Ba2CaB6O12 (space group R-3c), at 300 K by r²SCAN → percent 4-phonon contribution to τ⁻¹ of heat-carrying phonons 6, percentage of lattice thermal conductivity from wave-like tunnelling 11
Pt(NO3)2 (space group P21/c), at 300 K by r2SCAN+rVV10 → percent 4-phonon contribution to τ⁻¹ of heat-carrying phonons 8, percentage of lattice thermal conductivity from wave-like tunnelling 3
KZn2(BO3)Br2 (space group R32), at 300 K by r²SCAN → percent 4-phonon contribution to τ⁻¹ of heat-carrying phonons 20, percentage of lattice thermal conductivity from wave-like tunnelling 11
AgRu(SO4)2 (space group C2/m), at 300 K by r²SCAN → percent 4-phonon contribution to τ⁻¹ of heat-carrying phonons 13, percentage of lattice thermal conductivity from wave-like tunnelling 18
K2MgRuH6 (space group P-3m1), at 300 K by r²SCAN → percent 4-phonon contribution to τ⁻¹ of heat-carrying phonons 16, percentage of lattice thermal conductivity from wave-like tunnelling 2
LiPbP3O9 (space group P-1), at 300 K by r²SCAN → percent 4-phonon contribution to τ⁻¹ of heat-carrying phonons 10, percentage of lattice thermal conductivity from wave-like tunnelling 27
Na3B3O5(OH)2 (space group Pnma), at 300 K by r²SCAN → percent 4-phonon contribution to τ⁻¹ of heat-carrying phonons 10, percentage of lattice thermal conductivity from wave-like tunnelling 21
Ca3Ga2Si3O12 garnet, at 600 K by r²SCAN → percent 4-phonon contribution to τ⁻¹ of heat-carrying phonons 6, percentage of lattice thermal conductivity from wave-like tunnelling 31
CuMgP4O12 (space group C2/c), at 300 K by r²SCAN → percent 4-phonon contribution to τ⁻¹ of heat-carrying phonons 18, percentage of lattice thermal conductivity from wave-like tunnelling 20
CaZn2Si2O7·H2O (space group Aea2), at 300 K by r²SCAN → percent 4-phonon contribution to τ⁻¹ of heat-carrying phonons 5, percentage of lattice thermal conductivity from wave-like tunnelling 8
Ca2VO3(AsO4) (space group Cm), at 300 K by r²SCAN → percent 4-phonon contribution to τ⁻¹ of heat-carrying phonons 10, percentage of lattice thermal conductivity from wave-like tunnelling 10
LuNbO4 (space group C2/m), at 300 K by r²SCAN → percent 4-phonon contribution to τ⁻¹ of heat-carrying phonons 14, percentage of lattice thermal conductivity from wave-like tunnelling 8
SrMg3(CO3)4 (space group R32), at 300 K by r²SCAN → percent 4-phonon contribution to τ⁻¹ of heat-carrying phonons 20, percentage of lattice thermal conductivity from wave-like tunnelling 12
YBO2Se (space group Cmc21), at 300 K by r²SCAN → percent 4-phonon contribution to τ⁻¹ of heat-carrying phonons 14, percentage of lattice thermal conductivity from wave-like tunnelling 3
MgSeO3·2H2O (space group P21/c), at 300 K by r²SCAN → percent 4-phonon contribution to τ⁻¹ of heat-carrying phonons 6, percentage of lattice thermal conductivity from wave-like tunnelling 17
BaCaP4O12 (space group P21/c), at 300 K by r²SCAN → percent 4-phonon contribution to τ⁻¹ of heat-carrying phonons 10, percentage of lattice thermal conductivity from wave-like tunnelling 33
Sr(H2PO2)2 (space group C2/c), at 300 K by r2SCAN+rVV10 → percent 4-phonon contribution to τ⁻¹ of heat-carrying phonons 9, percentage of lattice thermal conductivity from wave-like tunnelling 7
Mn2Fe(CN)6 (space group P-31m), at 300 K by r²SCAN → percent 4-phonon contribution to τ⁻¹ of heat-carrying phonons 10, percentage of lattice thermal conductivity from wave-like tunnelling 7
Bi2Ge3O9 (space group P63/m), at 300 K by r²SCAN → percent 4-phonon contribution to τ⁻¹ of heat-carrying phonons 11, percentage of lattice thermal conductivity from wave-like tunnelling 25
Ni2O(SO4) (space group C2/m), at 300 K by r2SCAN+U → percent 4-phonon contribution to τ⁻¹ of heat-carrying phonons 26, percentage of lattice thermal conductivity from wave-like tunnelling 19
Si-III, at 600 K by r²SCAN → percent 4-phonon contribution to τ⁻¹ of heat-carrying phonons 12
Rb2MoO3(SeO3) (space group Pnma), at 300 K by r²SCAN → percent 4-phonon contribution to τ⁻¹ of heat-carrying phonons 14, percentage of lattice thermal conductivity from wave-like tunnelling 30
Sm3Au3Bi4 (space group I-43d), at 300 K by r2SCAN+rVV10 → percent 4-phonon contribution to τ⁻¹ of heat-carrying phonons 5
Ba3Ir(CN)3 (space group P63/m), at 300 K by r²SCAN → percent 4-phonon contribution to τ⁻¹ of heat-carrying phonons 19, percentage of lattice thermal conductivity from wave-like tunnelling 6